DFT results

According to RPBE ΔSCF on r²SCAN+rVV10 geometries, a Cl atom (bonded to Ta, and to Al of the surface; Cl-Ta 2.50 Å, Cl-surface Al 2.32 Å; one of 2 alike) of intact adsorbed TaCl5 on adsorbate-free Al(111) (coverage = 0.91/nm2) (remark: its lab check passed, but had no case like this) has a core-level Cl 2p3/2 binding energy (from the Fermi level, calibrated to one measured line) of 199.06 eV. According to PBEsol ΔSCF on r²SCAN+rVV10 geometries, a Cl atom (bonded to 3 Mo of the surface; one of 4 alike) of reacted WCl6 (split into Cl2W (on Mo) and 4 × Cl (on Mo)) on adsorbate-free Mo(110) (coverage = 0.89/nm2) (remark: its lab check passed, but had no case like this; other products may be lower) has a core-level Cl 2p3/2 binding energy (from the Fermi level, calibrated to one measured line) of 199.43 eV. At the r²SCAN ΔSCF on r²SCAN+rVV10 geometries level, a Cl atom (in ClH2Si; bonded to Si) of the adsorbed product of the step SiH2Cl2 → SiH2Cl* + Cl* on adsorbate-free Ta(110) (coverage = 0.81/nm2) (remark: its lab check passed, but had no case like this; the product may have lower forms) shows a core-level Cl 2p3/2 binding energy (from the Fermi level, calibrated to one measured line) of 199.14 eV. According to PBEsol ΔSCF on r²SCAN+rVV10 geometries, a Cl atom (in Cl4Ta; bonded to Ta; one of 4 alike) of the adsorbed product of the step N-H* + TaCl5 → N-TaCl4* + HCl on β-Si3N4 (0001) with surface densities of 6.0 nm⁻² for NH2 and 6.0 nm⁻² for NH (coverage = 0.67/nm2) (remark: its lab check passed, but had no case like this; the product may have lower forms) has a core-level Cl 2p3/2 binding energy (from the vacuum level of the adsorbate-free surface, calibrated to one measured line) of 202.46 eV. According to PBEsol ΔSCF on r²SCAN+rVV10 geometries, a Cl atom (bonded to 3 Cu of the surface; one of 2 alike) of the adsorbed product of the step MoCl4* → MoCl3* + Cl* (earlier: MoCl5 dissociates at its bond to Cl) on adsorbate-free Cu(111) (coverage = 1.14/nm2) (remark: its lab check passed, but had no case like this; the product may have lower forms) has a core-level Cl 2p3/2 binding energy (from the Fermi level, calibrated to one measured line) of 198.37 eV. At the HSE06 ΔSCF on r²SCAN+rVV10 geometries level, a Cl atom (in Cl3Si; bonded to Si; Cl-Si 2.02 Å; one of 2 alike) of the adsorbed product of the step Si2Cl6 → SiCl3* + SiCl3* (SiCl3 = trichlorosilyl) on wurtzite (B4) ZnO with a bare (10-10) surface (coverage = 0.75/nm2) (remark: its lab check passed, but had no case like this; the product may have lower forms) shows a core-level Cl 2p3/2 binding energy (from the vacuum level of the adsorbate-free surface, calibrated to one measured line) of 205.47 eV. According to HSE06 ΔSCF on r²SCAN+rVV10 geometries, a Cl atom (in C2H6ClO3Si; bonded to Si) of the adsorbed product of the step O-SiMe2Cl* + O3 → O-SiMeCl(OOOMe)* (earlier: SiMe2Cl2 binds at O-H and loses Cl as HCl) on α-cristobalite SiO2 (101) with silanol number αOH = 4.9 nm⁻² (single silanols) (coverage = 0.61/nm2) (remark: its lab check passed, but had no case like this; the product may have lower forms) has a core-level Cl 2p3/2 binding energy (from the vacuum level of the adsorbate-free surface, calibrated to one measured line) of 205.59 eV. According to PBEsol ΔSCF on r²SCAN+rVV10 geometries, a Cl atom (bonded to Si, and to In of the surface) of intact adsorbed SiMe3Cl on clean (110) surface of InP (coverage = 0.68/nm2) (remark: its lab check passed, but had no case like this) has a core-level Cl 2p3/2 binding energy (from the vacuum level of the adsorbate-free surface, calibrated to one measured line) of 204.83 eV. At the RPBE ΔSCF on r²SCAN+rVV10 geometries level, a Cl atom (bonded to Al, and to Ru of the surface; one of 2 alike) of intact adsorbed AlMeCl2 on Ru(0001) surface with a 1/4 ML p(2×2) oxygen adlayer in hcp hollow sites (coverage = 0.99/nm2) (remark: its lab check passed, but had no case like this) shows a core-level Cl 2p3/2 binding energy (from the Fermi level, calibrated to one measured line) of 198.85 eV. At the r²SCAN ΔSCF on r²SCAN+rVV10 geometries level, a Cl atom (bonded to Si, and to Al of the surface; one of 2 alike) of intact adsorbed SiH2Cl2 on AlN(0001) surface with three F atoms per four surface Al atoms (coverage = 1.00/nm2) (remark: its lab check passed, but had no case like this; the slab has an unscreened polarization field; the slab's own field lowers the top's lines by roughly 0.55 eV against the substrate's; at best metastable, as a reacted form is lower; a bond of the surface opens) shows a core-level Cl 2p3/2 binding energy (from the vacuum level of the adsorbate-free surface, calibrated to one measured line) of 206.83 eV. According to r²SCAN ΔSCF, an added Cl atom (bonded to 2 Al at 2.22 to 2.49 Å and 1 Mo at 2.48 Å; 2.2 Å into the amorphous Al2O3 from the electrode's outer plane) at interstitial Cl (2.2 Å into the amorphous Al2O3 from the electrode's outer plane) in a stack of amorphous Al2O3 layer between (110)-oriented molybdenum electrodes with an additional 6.2 oxygen atoms per square nanometre (remark: atoms' shifts narrowly missed their lab check; one small model of the interface; the stack has a lower, rebuilt form; includes a wider rearrangement of the stack; the oxide's binding energies are probably too high) has a core-level Cl 2p3/2 binding energy (from the Fermi level, calibrated to one measured line) of 199.84 eV. At the HSE06 ΔSCF on r²SCAN+rVV10 geometries level, a Cl atom (bonded to Si of the surface) of reacted BCl3 (split into BCl2 (on Si) and Cl (on Si)) on bare Si(111), with adatoms and rest atoms (2×2) (coverage 0.65 per nm²) (remark: its lab check passed, but had no case like this; the real surface's full reconstruction is left out; other products may be lower) shows a core-level Cl 2p3/2 binding energy (from the vacuum level of the adsorbate-free surface, calibrated to one measured line) of 203.95 eV. At the PBEsol ΔSCF on r²SCAN+rVV10 geometries level, a Cl atom (in Cl3Ti; bonded to Ti; one of 3 alike) of the adsorbed product of the step O-H* + TiCl4 → O-TiCl3* + HCl on amorphous Al2O3 surface at a coverage of 7.2 OH per nm² (coverage = 0.90/nm2) (remark: its lab check passed, but had no case like this; one small patch, and a learned potential made the glass; the surface is metastable, as it has a lower form; the product may have lower forms) shows a core-level Cl 2p3/2 binding energy (from the vacuum level of the adsorbate-free surface, calibrated to one measured line) of 204.11 eV. At the r²SCAN ΔSCF on r²SCAN+rVV10 geometries level, a Cl atom (bonded to 2 Zr of the surface) of reacted SiMeCl3 (split into CH3Cl2Si (on O and Zr) and Cl (on Zr)) on bare m-ZrO2(-111) surface (coverage = 0.75/nm2) (remark: its lab check passed, but had no case like this; other products may be lower) shows a core-level Cl 2p3/2 binding energy (from the vacuum level of the adsorbate-free surface, calibrated to one measured line) of 203.34 eV. According to r²SCAN ΔSCF on r²SCAN+rVV10 geometries, a Cl atom (bonded to Ta) of intact adsorbed TaCl5 on clean, distorted cubic TaN(100) surface (coverage = 0.65/nm2) (remark: its lab check passed, but had no case like this; the thin slab distorts; the surface is metastable, as it has a lower form; the slab is probably too thin, so it may be 0.4 eV off; a charge-transfer final state, so the main line may lie higher) has a core-level Cl 2p3/2 binding energy (from the Fermi level, calibrated to one measured line) of 197.73 eV. According to PBEsol ΔSCF on r²SCAN+rVV10 geometries, a Cl atom (bonded to Si; Cl-Si 2.03 Å; one of 2 alike) of intact adsorbed Si2Cl6 on bare m-HfO2(001) surface (coverage = 0.95/nm2) (remark: its lab check passed, but had no case like this; the surface is metastable, as it has a lower form; at best metastable, as a reacted form is lower) has a core-level Cl 2p3/2 binding energy (from the vacuum level of the adsorbate-free surface, calibrated to one measured line) of 204.88 eV. According to HSE06 ΔSCF on r²SCAN+rVV10 geometries, a Cl atom (bonded to Hf; one of 4 alike) of intact adsorbed HfCl4 on OH- and H-passivated Ge(100)-2×1 (one of each per dimer, OH lining one side of the row and H the other) (coverage = 0.78/nm2) (remark: its lab check passed, but had no case like this; at best metastable, as a reacted form is lower) has a core-level Cl 2p3/2 binding energy (from the vacuum level of the adsorbate-free surface, calibrated to one measured line) of 203.05 eV. At the r²SCAN ΔSCF on r²SCAN+rVV10 geometries level, a Cl atom (in a molecule with no bond to the surface; bonded to Si; one of 6 alike) of intact adsorbed Si2Cl6 on adsorbate-free Ir(111) (coverage = 0.98/nm2) (remark: its lab check passed, but had no case like this; at best metastable, as a reacted form is lower) shows a core-level Cl 2p3/2 binding energy (from the Fermi level, calibrated to one measured line) of 199.82 eV. At the PBEsol ΔSCF on HSE06 geometries level, an added Cl atom (bonded to 1 Ga at 2.19 Å and 1 Al at 2.58 Å with an angle of 138°; 0.9 Å into the amorphous Al2SiO5 from the interface at the Ga face (0001) of GaN) at a Ga dangling bond (backed by three N) with added Cl (charge 0; 0.1 Å into the GaN from the interface at the Ga face (0001) of GaN) in a stack of Al2SiO5/GaN(0001) (remark: atoms' shifts narrowly missed their lab check; one small model of the interface; includes a wider rearrangement of the stack) shows a core-level Cl 2p3/2 binding energy (from the valence band maximum of GaN, calibrated to one measured line) of 197.40 eV. At the RPBE ΔSCF on r²SCAN+rVV10 geometries level, a Cl atom (bonded to 3 Co of the surface; one of 3 alike) of reacted InCl3 (split into In (on Co) and 3 × Cl (on Co)) on adsorbate-free Co(0001) (coverage = 1.19/nm2) (remark: its lab check passed, but had no case like this; other products may be lower) shows a core-level Cl 2p3/2 binding energy (from the Fermi level, calibrated to one measured line) of 198.77 eV. At the PBEsol ΔSCF on r²SCAN+rVV10 geometries level, a Cl atom (in CH3AlCl; bonded to Al, and to Ti of the surface) of the adsorbed product of the step AlMe2Cl → AlMeCl* + Me* on clean (100) surface of TiN (coverage = 0.86/nm2) (remark: its lab check passed, but had no case like this; the program warned about the relaxation's electronic state; the product may have lower forms) shows a core-level Cl 2p3/2 binding energy (from the Fermi level, calibrated to one measured line) of 199.54 eV. According to r²SCAN ΔSCF on r²SCAN+rVV10 geometries, a Cl atom (bonded to Cu of the surface) of reacted SiH2Cl2 (split into ClH2Si (on Cu and O) and Cl (on Cu)) on clean (111) surface of Cu2O (coverage = 0.81/nm2) (remark: its lab check passed, but had no case like this; another termination may be more stable; the surface is metastable, as it has a lower form; includes a rearrangement of the slab; other products may be lower) has a core-level Cl 2p3/2 binding energy (from the vacuum level of the adsorbate-free surface, calibrated to one measured line) of 203.35 eV.